crystal, symmetry, method, result
tetragonal intermetallic RuFe2Ni3, "P4/mmm, No. 123", PBE, magnetization M 1.23 μ_B/atom
trigonal Al2 As1 Ga1 P2, "P3m1, No. 156", HSE06@PBE, calculated smallest valence-to-conduction band gap at the same k-point 2.464 eV